Calculated properties

compound; space group; system; theory; remark; result
alpha-Ga2O3; -; B_Ga, orientationally averaged, 1×10²⁰ cm⁻³ defects in the +4 charge state, B displaced from the lattice site on relaxation, without phonon–carrier scattering; HSE06 (partly with r²SCAN force constants) + T-matrix and Boltzmann transport; "the same calculation in r2SCAN missed its lab check on dopants that give free carriers; the defect's scattering is probably a little low; rough, as an atom is too loosely held to be harmonic"; "lattice thermal conductivity at 300 K (free paths limited by boundaries to 20 nm) 4.52 W/(m K); lattice thermal conductivity at 300 K (free paths limited by boundaries to 100 nm) 5.90 W/(m K); lattice thermal conductivity at 300 K (free paths limited by boundaries to 1000 nm) 7.22 W/(m K)"
HfO2(-111) (monoclinic, hydroxylated, terminal OH 2.3/nm², bridging OH 2.3/nm²); -; "band of the Hf-O stretch of O bonded to Hf and Mo (mixed with the Mo-O stretch of O bonded to three Hf and Mo; the higher in wavenumber of 2 such; one mode per cell) at the reacting site after the step O-MoO2Cl* + H2O → O-MoO2(OH)* + HCl (earlier: MoO2Cl2 binds at O-H and loses Cl as HCl), slab model with a cell area of 1.3 nm²"; PBEsol; "not checked against measurements; the product may have lower forms"; infrared intensity (per cell, field normal to the surface) 57 km/mol
m-ZrO2; -; Cu_Zr, total spin moment of 3 μB in the +2 charge state and 2 μB in the +1 charge state; HISS; "the same atoms are lower as another defect; the spin is unsure; the host itself traps this carrier about as well; this method missed its lab check"; "transition level above valence band (+2/+1) 0.80 eV; transition level below conduction band (+2/+1) 5.34 eV"
clean Pt(111); -; ordered monolayer of the phosphonic acid C8H19O3P (R-PO(OH)2 → RPO3* + H2, R = octyl), grafting density 5 molecules/nm², 1 per simulation cell; rev-vdW-DF2; not checked against measurements; "reaction energy per molecule (from the uncoated surface and the gas, negative if favourable) -0.38 eV; reaction energy per area (from the uncoated surface and the gas, negative if favourable) -1.9 eV/nm²; work function of the uncoated surface 5.98 eV"
TiO2 (amorphous); -; reaction Ti-O + CH3OH → Ti-OCH3 + H-O of one molecule with one Ti-O bond, a single typical 1.96 Å bond between the attacked Ti (bound to 6 O) and the leaving O (bound to 3 Ti, angles to the bond 99° and 102°); PBE0-D3(BJ) on r²SCAN+rVV10 geometries; "barely checked against measurements; a learned potential made the glass; other bonds change too; probably about 0.2 eV too low, to judge by coupled cluster on molecules; the search is unsure in glasses with a metal; includes the molecule's move from another atom, where it may react more easily; the attacked bond doesn't fully break"; activation barrier (from the molecule's lowest state beside the bond) 3.59 eV
step AlH(CH3)2* → Al(CH3)2* + H* on EtCp-precovered NiAl(110) (Al/Ni termination, 3.0 EtCp nm⁻²); -; periodic surface cell of 1.64 square nanometres; harmonic transition-state theory on r²SCAN+rVV10//rev-vdW-DF2; "the same calculation in rev-vdW-DF2 missed its lab check on clean surfaces' barriers; the layer rearranges into a higher form than its reference, and a lower one may exist"; "log10 of the forward rate constant in s⁻¹ (200 °C) 11.4; log10 of the forward rate constant in s⁻¹ (300 °C) 11.7; log10 of the forward rate constant in s⁻¹ (400 °C) 12.0; log10 of the backward rate constant in s⁻¹ (300 °C, per site at unit coverages) 11.7"
amorphous oxide of In and Ga in the atomic ratio 1:2; -; "O atom (neighbours Ga at 1.87 Å (which has 4 O), Ga at 1.92 Å (4 O), In at 2.13 Å (4 O); 4.08 Å from the defect) at an O vacancy holding one H (charge 0; as H on metal; the missing O was bonded to 4 In; nearest metals In at 2.0 Å, In at 2.3 Å, In at 2.4 Å, Ga at 3.4 Å and Ga at 3.6 Å)"; r²SCAN; "not checked against measurements; a learned potential made the glass; it may ionize in a larger cell; this form is never the stable one in HSE06"; "isotropic ¹⁷O hyperfine coupling -136 MHz; principal ¹⁷O hyperfine value (smallest in size) -131 MHz; principal ¹⁷O hyperfine value (middle in size) -132 MHz; principal ¹⁷O hyperfine value (largest in size) -146 MHz"
elementary step SiH2I2* → SiHI2* + H* on the Ni/Si-terminated NiSi(111) surface precovered by 0.6 iPr-dad nm⁻²; -; 1.54 nm² cell, iPr-dad: 1,4-diisopropyl-1,4-diazabutadiene; harmonic transition-state theory on rev-vdW-DF2; "this method missed its lab check on clean surfaces' barriers; a lower path, on which other bonds change too, may exist; further bonds break past the saddle"; "log10 of the backward rate constant in s⁻¹ (300 °C, per site at unit coverages) 2.6; log10 of the reaction probability per collision from the gas (300 °C, if the layer doesn't block it) 0.0"
diffusion of the interstitial N along the coincidence interface of Al3Sc(111) with Ru(0001); -; 3:13 lattice match, 16.1° rotation, strains of 2.7% and 2.7% in Ru; r²SCAN; "this method missed its lab check; an idealized interface"; segregation energy from the same defect in bulk Al3Sc (negative if bound) -0.69 eV
HfSiO4; I41/amd; N on O's site next to N on O's site, charge -1, spin 1/2, about C1 symmetry, nucleus: Si with 3 O at 1.62 to 1.63 Å and 1 N at 1.70 Å, 1.7 Å from the atom with the most spin; HSE06; "this charge is never the stable one; the isotropic part lacks core polarization"; "isotropic ²⁹Si hyperfine coupling a 31.2 MHz; axial ²⁹Si hyperfine coupling b (A∥ = a + 2b) 1.08 MHz"
wurtzite ZnO; P63mc; S_O–V_O, charge +1, spin 1/2, about Cs symmetry, nucleus: Zn with 2 O at 1.93 Å and 1 S at 2.24 Å, with the most spin; PBEsol on HSE06 geometries; this charge is never the stable one; "quadrupole coupling eQVzz/h of ⁶⁷Zn 33.4 MHz; net spin on the atom (in its Voronoi cell) 0.156 electrons"
fluorine-passivated Si(100)-2×1 surface with one fluorine atom on each dimer atom; -; "etch step (*Si)SnF3 → *SiF + SnF2(g) (SnF2 leaving; once the site has reacted with 2 F2; Sn in place of the reacting Si atom), lateral cell size: 1.18 nm²"; transition-state theory on rev-vdW-DF2//r²SCAN+rVV10; r2SCAN+rVV10 missed its lab check on barriers; "log10 of the rate constant of crossing the barrier in s⁻¹ (25 °C) 7.7; log10 of the rate constant of crossing the barrier in s⁻¹ (250 °C) 9.9; log10 of the rate constant of crossing the barrier in s⁻¹ (600 °C) 11.1"